Calculated properties

lanthanum vanadate (LaVO4) [P21/c, No. 14], W_V center, 1 in 4; DD-r2SCANH; calculated HOMO-LUMO energy gap ΔEHL 3.475 eV; net magnetic moment of the simulation cell (spin only) 1 μ_B; largest atomic spin magnetic moment 0.775 μ_B
Cd2HgZn2Te5 [Cm], neutral Zn vacancy (site 1 of 2), 30-atom cell; hybrid DFT (HSE06); calculated HOMO-LUMO energy gap ΔEHL 0.000 eV